Simulation summary

crystal	symmetry	method	ΔH<sub>mix</sub> relative to SrO (Fm-3m) and CaO (Fm-3m) [meV atom⁻¹]
ordered Sr<sub>0.5</sub>Ca<sub>0.5</sub>O	P4/mmm	rigid-ion Morse (force field)	56.44
Sr3CaO4	Pm-3m	rigid-ion Morse (force field)	39.70